crystal; symmetry; case; theory; energy of formation [eV]
Hf₃PdSb₂Zr₃; P31m; neutral Hf on the Zr site, 27-atom supercell, referenced to the pure elements; DFT-PBEsol; 0.30